First-principles data

m-hafnium oxide, N–Sn defect pair (N(i)–Sn(Hf)), C1-symmetric defect at the 3-fold O site, q = -1 / HSE06 at r2SCAN's lattice / N-O bond distance at the defect site: 1.430 Å
ordered Hf0.5Zr0.5O2 (space group Pc), Sr–N defect pair (Sr(Hf)–N(O)), polar orthorhombic phase, alternating Hf and Zr (001) planes, 0 charge state, 3-fold coordinated O site, C1 symmetry / PBEsol at r2SCAN's lattice / N-O bond distance at the defect site: 1.384 Å
cubic indium oxide, interstitial N atom, charge state +1, C1 symmetry / PBEsol at r2SCAN's lattice / N-O bond distance at the defect site: 1.255 Å